According to PBEsol, a (111) film of Pt (about 9 Å thick, with Pd for the outermost Pt) has a density of states within about 0.2 eV of the Fermi energy of 2.053 states/eV per atom.

According to PBEsol, orthorhombic Zr4N(110) (Cmce, No. 64) (t_film = 5.6 Å) has a density of states within about 0.2 eV of the Fermi energy of 1.042 states/eV per atom.

According to HSE06, tetragonal FeCo4Al5(110) (P4/mmm, No. 123) (t_film = 4.0 Å) has a density of states within about 0.2 eV of the Fermi energy of 0.248 states/eV per atom, a spin polarization near EF of 2.29 % and a largest local spin magnetic moment μ_spin of 2.903 Bohr magnetons.

According to HSE12s, a film, in (001) orientation, of PtPd8Sn2 (thickness ≈ 12 Å, indices referred to the ordered cell, Ni substituted for the outermost Pd) has a density of states within about 0.2 eV of the Fermi energy of 0.331 states/eV per atom, a spin polarization near EF of -16.71 % and a largest local spin magnetic moment μ_spin of 1.736 Bohr magnetons.

At the PBEsol level, perovskite RbCuF3 (I4/mcm, No. 140) shows a density of states within about 0.2 eV of the Fermi energy of 0.261 states/eV per atom.

According to r2SCAN, tetragonal CaTaIr(101) (P4/nmm, No. 129) (t_film = 7.5 Å) has a density of states within about 0.2 eV of the Fermi energy of 0.834 states/eV per atom.

At the r2SCAN+D3(BJ)-ATM level, hexagonal Ca3Pd2In3Ge(10-10) (P-62m, No. 189) (t_film = 6.6 Å) (remark: doubtful) shows a density of states within about 0.2 eV of the Fermi energy of 0.478 states/eV per atom.

According to r2SCAN+D3(BJ)+SOC, tetragonal WIr5Al4(101) (P4/mmm, No. 123) (t_film = 11.4 Å) has a density of states within about 0.2 eV of the Fermi energy of 0.352 states/eV per atom.